First-principles data

Crystal  Space group  Theory  Result  measured
orthorhombic zinc silicon nitride  Pna2₁  Boltzmann equation in r2SCAN  wave-like tunneling fraction of the lattice thermal conductivity at room temperature from the Boltzmann transport equation with r2SCAN 0.41 %; max-to-min anisotropy ratio of the phonon thermal conductivity at room temperature from r²SCAN BTE calculations 1.18; lowest principal lattice thermal conductivity at room temperature from the phonon Boltzmann equation with r2SCAN force constants 50.80 W m⁻¹ K⁻¹; mean relative phonon linewidth at room temperature (BTE, r2SCAN) 0.75 %; κ_l,avg (300 K, phonon BTE, r2SCAN) 54.47 W m⁻¹ K⁻¹; direction-averaged κ_L (r2SCAN, 300 K, 20 nm grains) 4.76 W m⁻¹ K⁻¹  -
ferroelectric orthorhombic zirconium oxide  -  Boltzmann equation in r2SCAN  wave-like tunneling fraction of the lattice thermal conductivity at room temperature from the Boltzmann transport equation with r2SCAN 5.63 %; max-to-min anisotropy ratio of the phonon thermal conductivity at room temperature from r²SCAN BTE calculations 1.25; lowest principal lattice thermal conductivity at room temperature from the phonon Boltzmann equation with r2SCAN force constants 7.78 W m⁻¹ K⁻¹; mean relative phonon linewidth at room temperature (BTE, r2SCAN) 1.87 %; r²SCAN-calculated mean κ_ph at room temperature 8.57 W m⁻¹ K⁻¹  ZrO2 (phase not stated): thermal conductivity = 1.97 W/(m K)
In₂GeTe  I4̄2d  Boltzmann equation in r2SCAN  wave-like tunneling fraction of the lattice thermal conductivity at room temperature from the Boltzmann transport equation with r2SCAN 1.78 %; max-to-min anisotropy ratio of the phonon thermal conductivity at room temperature from r²SCAN BTE calculations 1.11; lowest directional κ_L at room temperature (r2SCAN) 5.15 W m⁻¹ K⁻¹; mean relative phonon linewidth at room temperature (BTE, r2SCAN) 0.99 %; κ_l,avg (300 K, phonon BTE, r2SCAN) 5.51 W m⁻¹ K⁻¹  -
LaSnBO₅  P3₁  Boltzmann equation in r2SCAN  wave-like tunneling fraction of the lattice thermal conductivity at room temperature from the Boltzmann transport equation with r2SCAN 29.55 %; max-to-min anisotropy ratio of the phonon thermal conductivity at room temperature from r²SCAN BTE calculations 1.82; lowest directional κ_L at room temperature (r2SCAN) 1.35 W m⁻¹ K⁻¹; mean relative phonon linewidth at room temperature (BTE, r2SCAN) 3.01 %; κ_l,avg (300 K, phonon BTE, r2SCAN) 1.72 W m⁻¹ K⁻¹  -
CaFe2O4-type BaLa₂O₄  -  Boltzmann equation in r2SCAN  wave-like tunneling fraction of the lattice thermal conductivity at room temperature from the Boltzmann transport equation with r2SCAN 24.39 %; ratio of the largest to the smallest principal lattice thermal conductivity at room temperature calculated with r2SCAN 2.03; lowest directional κ_L at room temperature (r2SCAN) 1.34 W m⁻¹ K⁻¹; mode-averaged phonon linewidth normalized by frequency at room temperature with the r2SCAN meta-GGA 5.3 %; κ_l,avg (300 K, phonon BTE, r2SCAN) 1.86 W m⁻¹ K⁻¹  -
Bi3ScS6  R-3  Boltzmann equation in r2SCAN  wave-like tunneling fraction of the lattice thermal conductivity at room temperature from the Boltzmann transport equation with r2SCAN 28.36 %; max-to-min anisotropy ratio of the phonon thermal conductivity at room temperature from r²SCAN BTE calculations 1.11; lowest principal lattice thermal conductivity at room temperature from the phonon Boltzmann equation with r2SCAN force constants 1.08 W m⁻¹ K⁻¹; mean relative phonon linewidth at room temperature (BTE, r2SCAN) 5.99 %; κ_l,avg (300 K, phonon BTE, r2SCAN) 1.16 W m⁻¹ K⁻¹  -
LiPrAg₂P₂  P3̄m1  Boltzmann equation in r2SCAN+rVV10  wave-like tunneling fraction of the lattice thermal conductivity at room temperature from the Boltzmann transport equation with r2SCAN 11.60 %; mean relative phonon linewidth at room temperature (BTE, r2SCAN) 5.88 %  -
CaCu₂O₄  I4₁/a  Boltzmann equation in r2SCAN+rVV10  wave-like tunneling fraction of the lattice thermal conductivity at room temperature from the Boltzmann transport equation with r2SCAN 1.69 %; max-to-min anisotropy ratio of the phonon thermal conductivity at room temperature from r²SCAN BTE calculations 1.30; lowest principal lattice thermal conductivity at room temperature from the phonon Boltzmann equation with r2SCAN force constants 17.04 W m⁻¹ K⁻¹; mean relative phonon linewidth at room temperature (BTE, r2SCAN) 0.89 %; κ_l,avg (300 K, phonon BTE, r2SCAN) 18.72 W m⁻¹ K⁻¹  -